Computed values

Q: What does transition-state theory on r2SCAN+rVV10 (no better than guessing on published processes) give for the initial uptake of Mo(C6H6)2 with no inhibitor on oxidised Co, modelled as wurtzite CoO(0001) with 5.7 nm⁻² bridging OH, against amorphous SiO2 with 4.1 nm⁻² OH (precursor partial pressure 10 Pa) (remark: this method missed its lab check on sticking probabilities; first steps on ideal surfaces, not a film's selectivity; one patch of a glass that a learned potential made; the limits are for a further step that takes 1 s or no time; the slab has a lower form; this approach missed its lab check on selectivity; uptake on SiO2 may be too low; uptake on oxidised Co may be too low)?
A: The lower-bound log₁₀ uptake-rate ratio, oxidised Co/SiO2, at 150 °C is -2.2, the lower-bound log₁₀ uptake-rate ratio, oxidised Co/SiO2, at 250 °C is -1.6, the lower-bound log₁₀ uptake-rate ratio, oxidised Co/SiO2, at 350 °C is -1.3, the upper bound of the log10 uptake-rate ratio of oxidised Co to SiO2 at 150 °C is 0.8, the upper bound of the log10 uptake-rate ratio of oxidised Co to SiO2 at 250 °C is 3.4 and the upper bound of the log10 uptake-rate ratio of oxidised Co to SiO2 at 350 °C is 5.1.